First-principles data

Task: estimate the r2SCAN with HSE06 band edges result for cobalt replacing magnesium ($\mathrm{Co_{Mg}}$) in rocksalt MgO.
Answer: zero-phonon line for hole capture in charge state -1 4.91 eV, lattice reorganization energy λ (h⁺ capture, initial q = -1) 1.27 eV, average phonon energy for hole capture in charge state -1 73 meV, lower-bound Huang-Rhys factor for capture of a hole by the defect with charge -1 17.3, classical hole capture barrier (q = -1) 2.61 eV and photoluminescence peak energy for radiative recombination of a valence-band hole with the defect in charge state -1 3.64 eV